DFT results

Calculations on tetragonal CaScAu4(110) surface (space group P4/mmm) (10.1 Å film) with r2SCAN meta-GGA yield a work function of 3.63 eV.
With SCAN+rVV10, we obtain for a (100) film of Tc2P3 (about 10 Å thick) a work function of 5.18 eV.